Computed values

r²SCAN+rVV10 run on BiSbSTeSe (Cm) finished: formation energy per atom = -0.29 eV atom⁻¹
rVV10 run on CdZnI3Br (P1) finished: formation energy per atom = -0.91 eV atom⁻¹
HSE06 run on Au4SrAs2 (R-3m) (remark: doubtful: it includes the strain energy of another functional's geometry) finished: formation energy per atom = -0.33 eV atom⁻¹
PBEsol run on Ag2CuPSe4 (I-4) finished: formation energy per atom = -0.09 eV atom⁻¹
rev-vdW-DF2 run on Sc4Sb3Se (Cmmm) finished: formation energy per atom = -1.15 eV atom⁻¹
PBEsol run on Be3Zn2SeTe4 (R3m) finished: formation energy per atom = -0.42 eV atom⁻¹
RPA@r²SCAN run on LiBSiO4 (I-4) finished: formation energy per atom = -2.82 eV atom⁻¹
MACE-MPA-0+D3(BJ) (machine-learned potential) run on CdZn3O4 (P-4m2) finished: formation energy per atom = -1.45 eV atom⁻¹
SOGGA run on Pb5SnS4Se2 (P-3m1) finished: formation energy per atom = -0.51 eV atom⁻¹
r²SCAN run on BaCu2GaGe (I-4m2) finished: formation energy per atom = -0.22 eV atom⁻¹
BEEF-vdW run on Hf4NbMoC6 (C2/m) finished: formation energy per atom = -0.78 eV atom⁻¹
optB88-vdW run on TaIr (Cmcm) finished: formation energy per atom = -0.59 eV atom⁻¹